{"compound": "RhPd3", "space_group": "Pm-3m", "system": "neutral Rh-on-Pd antisite, 32-atom cell", "method": "LDA (VWN)", "electronic density of states near the Fermi level (within about 0.4 eV) [states/eV per atom]": 1.688}
{"compound": "HfSbTe", "space_group": "C2/m", "system": "Va_Te⁰, 30-atom supercell, referenced to the pure elements", "method": "PET-OMAD-S (machine-learned potential)", "ΔE_f [eV]": 2.48}
{"compound": "Sn₄AuPd₂", "space_group": "R-3m", "system": "(10-11)-oriented surface, 11.2 Å thick film", "method": "WC", "electronic density of states near the Fermi level (within about 0.2 eV) [states/eV per atom]": 0.323}
{"compound": "MoNb₂O₈", "space_group": "P1", "system": "Zr_Nb (site 2 of 2), sublattice concentration 1/6", "method": "optPBE-vdW", "calculated maximum gap around the Fermi energy [eV]": 1.940, "calculated highest occupied to lowest unoccupied eigenvalue gap [eV]": 0.000}